Simulation summary

PBEsol run on TiNb3W3Al in R3 finished: average volume per atom = 16.3 Å³ per atom
PBEsol run on Ag9Cu in P4/m, (100)-plane biaxial strain: +1.5% finished: calculated energy gap = 0.00 eV
HSE06 run on Cu2CdGeTe4 in I-4, (001)-plane biaxial strain: -1.5% finished: calculated energy gap = 0.44 eV
TPSS run on Sn4Ge2S3Te3 in P3m1 (remark: doubtful: it includes the strain energy of another functional's geometry) finished: formation energy = -0.29 eV/atom
r²SCAN-L run on BaAl4O7 in C2/c (remark: doubtful: it includes the strain energy of another functional's geometry) finished: formation energy = -3.23 eV/atom
mBEEF run on Au2BiScSe4 in Amm2 (remark: doubtful: it includes the strain energy of another functional's geometry) finished: formation energy = -0.46 eV/atom
PBEsol+DMFT run on Co4Cu in I4/m, at the lattice parameters of Ir4Cu finished: calculated energy gap = 0.00 eV
TM run on LiLa2AuO2Te2 in P-4m2, at the lattice parameters of LiLa2AuO2Se2 finished: calculated energy gap = 1.36 eV
MACE-MPA-0 (machine-learned potential) run on HfNb9 in P4/mmm finished: elastic constant C11 = 206.9 GPa, elastic constant C12 = 111.1 GPa, elastic constant C13 = 123.6 GPa, elastic constant C33 = 240.8 GPa, elastic constant C44 = -17.26 GPa
MACE-MPA-0 (machine-learned potential) run on KCd2Zn2As3 in R-3m finished: shear modulus (VRH average) = 15.77 GPa, Hill-averaged Young's modulus = 41.20 GPa, elastic constant C11 = 80.84 GPa, elastic constant C12 = 30.62 GPa, elastic constant C13 = 17.97 GPa, elastic constant C33 = 43.88 GPa
MACE-MPA-0 (machine-learned potential) run on Pt2RuAl4 in R3m finished: average volume per atom = 15.3 Å³ per atom
LMBJ run on RuAgF6 in P-31c, 20 GPa finished: maximum local spin moment = 2.109 μ_B
LDA run on Ti6O in P-31m, uniaxial [0001] strain of +1% finished: near-Fermi-level density of states (DOS, window half-width ≈ 0.2 eV) = 0.794 states/eV per atom
B1WC run on ordered In0.25Al0.75Te in P6_3mc finished: strong-absorption onset (α = 10 μm⁻¹) = 2.949 eV, spectral reflectance at 589 nm = 26.38 %, refractive index at 589 nm = 3.112, extinction coefficient at 589 nm = 0.011, refractive index at 193 nm = 1.394, extinction coefficient at 193 nm = 2.660
r²SCAN run on ordered Ga0.2Al0.8P0.2As0.8 in Imm2 finished: calculated density = 3.778 g/cm^3, average nearest-neighbor distance ⟨dNN⟩ = 2.433 Å, lattice parameter a = 3.984 Å, lattice constant b = 3.985 Å, c-axis lattice parameter = 28.14 Å, mean distance between the gallium site and the 4 closest atoms = 2.451 Å
r²SCAN run on ordered Ta0.5Nb0.5Sn2 in I422, (110) plane strained biaxially by +4.5%, remaining dimensions unchanged finished: near-Fermi-level density of states (DOS, window half-width ≈ 0.2 eV) = 0.600 states/eV per atom, E_strained − E_unstrained = 64.31 meV per atom, average in-plane stress (tensile positive) = 8.641 GPa
HSEsol run on Hf3Pt2NiAl3 in P-62m finished: calculated energy gap = 0.00 eV
PBEsol run on Ta8Cr in I4/mmm finished: softest optical mode frequency at q = 0 (negative if unstable) = 78.54 cm^-1
MS1 run on Ni2AuAl in P4/mmm finished: near-Fermi-level density of states (DOS, window half-width ≈ 0.2 eV) = 0.437 states/eV per atom, mean Fermi velocity ⟨vF⟩ = 5.025 10⁵ m/s
HSE06 run on Pb3Cd2Se5 in R-3m finished: calculated minimum vertical band gap = 0.975 eV
HISS run on C12H7NO3 in P-1, 1 GPa finished: calculated minimum vertical band gap = 3.221 eV
PBEsol+SOC run on RhFe3 in Pmmn (remark: doubtful) finished: total magnetic moment per atom = 0.00 μ_B/atom; vs measured: Fe0.75Rh0.25 (alloy): saturation moment per atom = 2.39 μB (0 K)
revPBE0 run on C2H9N4O4P in Cc, 2 GPa finished: calculated energy gap = 7.29 eV
SevenNet-0 (machine-learned potential) run on Y3Co7Ni2 in R-3m finished: formation energy = -0.22 eV/atom
MACE-MPA-0+D3(BJ) (machine-learned potential) run on B2Al2P3Sb in Cm finished: bulk modulus = 92 GPa
PET-MAD-S 1.6 (machine-learned potential) run on Hg2PoTe in P4/mmm, +3% uniaxial strain along [110] (remark: without LO-TO splitting) finished: highest optical phonon frequency at Γ = 117 cm^-1
PBEsol run on RuPt4NiSi4 in Amm2, uniaxial [100] strain of -0.5% finished: average volume per atom = 14.1 Å³ per atom
LDA run on CaLaPTe in R3m finished: shear modulus (VRH average) = 36.03 GPa, Hill-averaged Young's modulus = 89.78 GPa, elastic constant C11 = 107.8 GPa, elastic constant C12 = 32.35 GPa, elastic constant C13 = 39.86 GPa
PET-OMat-S (machine-learned potential) run on ZrNbNi2Si4 in P4mm finished: elastic constant C44 = 116.3 GPa, Poisson's ratio from the Hill-averaged bulk and shear moduli = 0.249, longitudinal sound velocity vl (polycrystalline) = 6.675 km s⁻¹, S-wave velocity of the polycrystalline material = 3.861 km s⁻¹, Debye temperature from elastic constants = 522.4 K
PBEsol run on Al2Ru in P4/mmm finished: average volume per atom = 16.6 Å³ per atom
r²SCAN run on WRhCoCu in F-43m finished: average volume per atom = 13.1 Å³ per atom
r²SCAN run on CaMgZn2Se4 in Amm2 finished: calculated energy gap = 2.20 eV